First-principles data

Cu9Mg2Y [P6_3/mmc, No. 194], cell and coordinates from the r²SCAN meta-GGA by r2SCAN+SOC => ballistic conductance per area (across the (0001) plane) 0.757 ×10¹⁵ S/m², ballistic conductance per area (across the (10-10) plane) 0.421 ×10¹⁵ S/m², ballistic conductance per area (across the (11-20) plane) 0.434 ×10¹⁵ S/m², ballistic conductance per area (across the (10-11) plane) 0.460 ×10¹⁵ S/m²
delafossite PtCoO2 by LAK (remark: not checked against measurements) => ballistic conductance per area (across the (0001) plane) 0.0103 ×10¹⁵ S/m², ballistic conductance per area (across the (10-10) plane) 0.406 ×10¹⁵ S/m², ballistic conductance per area (across the (11-20) plane) 0.443 ×10¹⁵ S/m², ballistic conductance per area (across the (10-11) plane) 0.402 ×10¹⁵ S/m², ballistic conductance per area (mean over all planes) 0.335 ×10¹⁵ S/m²
In4NiCa [Cmcm, No. 63] by RPBE (remark: not checked against measurements) => ballistic conductance per area (across the (111) plane) 0.492 ×10¹⁵ S/m², ballistic conductance per area (mean over all planes) 0.457 ×10¹⁵ S/m²
InPd2 [Pnma, No. 62] by RPBE (remark: not checked against measurements) => ballistic conductance per area (across the (111) plane) 0.559 ×10¹⁵ S/m², ballistic conductance per area (mean over all planes) 0.549 ×10¹⁵ S/m²
ReCoB [Pnma] by TASK (remark: not checked against measurements; the lattice has imaginary phonons at 295 K in one or more functionals) => ballistic conductance per area (across the (001) plane) 0.499 ×10¹⁵ S/m², ballistic conductance per area (across the (100) plane) 0.399 ×10¹⁵ S/m², ballistic conductance per area (across the (010) plane) 0.759 ×10¹⁵ S/m², ballistic conductance per area (across the (110) plane) 0.687 ×10¹⁵ S/m², ballistic conductance per area (across the (101) plane) 0.446 ×10¹⁵ S/m², ballistic conductance per area (across the (011) plane) 0.709 ×10¹⁵ S/m²